Simulation summary

CH3OH* → CH3* + OH* over Ru(10-15) precovered with 1,3-cyclohexadiene at 1.2 nm⁻², 1.69 nm² cell, chd: 1,3-cyclohexadiene by optB88-vdW//rev-vdW-DF2 (remark: the same calculation in rev-vdW-DF2 missed its lab check on clean surfaces' barriers; the clean surface was searched harder than the layer; the clean surface's cell may differ in width) => ΔE_TS relative to the clean surface (gas-phase reference for both) 0.40 eV